| Crystal | Symmetry | Case | Theory | Remark | Result |
|---|---|---|---|---|---|
| monoclinic cobalt manganese sulfide (CoMnS3) | No. 11 | (1 0 0) facet, d_slab = 17.0 Å | r2SCAN | - | electronic DOS in a window of about ±0.2 eV centered on the Fermi energy 0.295 states/eV per atom; near-EF spin polarization 99.81 %; maximum site-projected spin moment 3.732 μB |
| tetragonal intermetallic Gd2Au2Sn(1 0 0) | No. 127 | d_slab = 3.9 Å | HSE06 | doubtful | electronic DOS in a window of about ±0.2 eV centered on the Fermi energy 0.481 states/eV per atom |
| orthorhombic vanadium gallium oxide (VGaO3) | No. 63 | - | PBEsol | not the ground state | electronic DOS in a window of about ±0.2 eV centered on the Fermi energy 0.297 states/eV per atom; near-EF spin polarization 99.16 %; maximum site-projected spin moment 1.644 μB |
| orthorhombic intermetallic In2Sn5(1 0 0) | No. 71 | d_slab = 8.5 Å | LDA | doubtful | electronic DOS in a window of about ±0.2 eV centered on the Fermi energy 0.383 states/eV per atom |